Calculated properties

- Ta5Ge3B (space group P63/mcm): r²SCAN mean atoms-in-molecules (AIM) basin volume for Ta 14.3 Å3, mean atoms-in-molecules (AIM) basin volume for Ge 17.8 Å3, mean atoms-in-molecules (AIM) basin volume for B 11.3 Å3
- InCo2CrC (space group P4/mmm): r²SCAN mean atoms-in-molecules (AIM) basin volume for Cr 10.2 Å3, mean atoms-in-molecules (AIM) basin volume for Co 11.5 Å3, mean atoms-in-molecules (AIM) basin volume for In 16.7 Å3, mean atoms-in-molecules (AIM) basin volume for C 9.2 Å3
- Cs2Np2(PO4)F7 (space group P21/c): r²SCAN saturation magnetization 0.27 T
- V2Rh3Ir3 (space group Pmmm): r²SCAN L* (CIELAB colour) 88, a* coordinate in CIELAB color space -1, colour coordinate b* -3, chroma in the CIE L*a*b* colour space 3
- Y4Rh3Zn (space group Pmmm): r²SCAN interband ε_2 at 3 eV 9.5, interband ε_2 at 5 eV 9.5
- AlFe6Ge (space group P-6m2): r²SCAN cell volume per atom 12.2 Å3/atom
- MoRb3O4 (space group Pmn21): r2SCAN+U+rVV10 ΔE_f -1.93 eV per atom
- Zr3O2 (space group R-3c): r²SCAN average interband ε₂ between 800 and 2500 nm 31
- Ga3Au4MgBa2 (space group P-4m2): r²SCAN mean atoms-in-molecules (AIM) basin volume for Ba 26.0 Å3, mean atoms-in-molecules (AIM) basin volume for Mg 7.6 Å3, mean atoms-in-molecules (AIM) basin volume for Au 29.9 Å3, mean atoms-in-molecules (AIM) basin volume for Ga 18.0 Å3
- Ag2ScAlSe4 (space group Pmn21): r2SCAN+rVV10 shifted to the HSE06 gap refractive index at 589 nm for light polarized along a 2.59, refractive index for 589 nm light polarised parallel to the b-axis 2.66, index of refraction along c at a wavelength of 589 nm 2.71
- Mn2SrO6 (space group P-31m): r2SCAN+U optical dielectric constant (real part, 633 nm) 4.0, imaginary part of the dielectric function at 633 nm 0.96
- GaRh9Nb2 (space group P4/mmm): r²SCAN average interband ε₂ between 800 and 2500 nm 52
- SnRh3Te5 (space group P2/m): r²SCAN mean atoms-in-molecules (AIM) charge on Rh -0.32 e, mean atoms-in-molecules (AIM) charge on Sn 0.65 e, mean atoms-in-molecules (AIM) charge on Te 0.06 e
- In2NpCl6 (space group P42/mnm): r2SCAN+U per-atom electron population of the occupied In(5s) states 1.9, centroid of the occupied In 5s PDOS (E_VBM = 0) -2.13 eV, per-atom electron population of the occupied In(5p) states 0.7, per-atom electron population of the occupied Np(6d) states 2.1, per-atom electron population of the occupied Np(5f) states 3.8, centroid of the occupied Np 5f PDOS (E_VBM = 0) -1.95 eV
- Ni9VGe2 (space group P4/mmm): r²SCAN ΔE_f -0.23 eV per atom
- SnAuCa (space group Imm2): r²SCAN mean atoms-in-molecules (AIM) basin volume for Ca 14.2 Å3, mean atoms-in-molecules (AIM) basin volume for Au 30.1 Å3, mean atoms-in-molecules (AIM) basin volume for Sn 27.7 Å3